Calculated properties

HSE06 on r2SCAN geometries predicts that a Zn atom (bonded to 4 O; 3.34 Å from the defect) at interstitial H (charge -1; as H on metal; nearest metals Zn at 1.7 Å, Ga at 1.8 Å, Ga at 3.0 Å, Zn at 3.3 Å and Ga at 3.3 Å) in amorphous InGaZnO4 (cooled at 3 K/ps) (remark: such values missed their lab check; a learned potential made the glass; usually not the lowest form at this charge; includes a lasting rearrangement of the glass) has a zinc-67 quadrupolar coupling C_Q of 23.6 MHz.